Simulation summary

H_i in a-In-Sn-Zn-O (In:Sn:Zn = 4:1:1), 150-atom sample no. 4, Fermi level at the conduction band minimum, against ½H2 by HSE06 (relaxed in HSE06) (remark: a learned potential made the glass; not checked against measurements) => defect formation energy at the lowest-energy site, q = +1 -1.39 eV, defect formation energy at the lowest-energy site (q = -1, only the hydride counted for q = -1) 1.29 eV
interstitial hydrogen in amorphous indium germanium oxide (In:Ge = 5:1), mean over samples, Fermi level at the conduction band minimum, against ½H2 by DFT-HSE06 (remark: a learned potential made the glass; not checked against measurements) => defect formation energy at the lowest-energy site, q = +1 -1.41 eV, defect formation energy at the lowest-energy site (q = -1, only the hydride counted for q = -1) 1.05 eV
interstitial H in amorphous In-Ga-Sn-Zn oxide (In:Ga:Sn:Zn = 2:1:1:2), 145-atom sample no. 6, Fermi level at the conduction band minimum, against ½H2 by HSE06 (relaxed in HSE06) (remark: a learned potential made the glass; not checked against measurements; includes a lasting rearrangement of the glass) => minimum formation energy across sites in the -1 charge state (O–H configuration with two electrons trapped nearby) 0.27 eV
interstitial H in amorphous In-Ti oxide (In:Ti = 5:1), 155-atom sample no. 1, Fermi level at the conduction band minimum, against ½H2 by HSE06 (relaxed in HSE06) (remark: a learned potential made the glass; not checked against measurements) => defect formation energy at the lowest-energy site, q = +1 -1.30 eV, defect formation energy at the lowest-energy site (q = -1, only the hydride counted for q = -1) 0.37 eV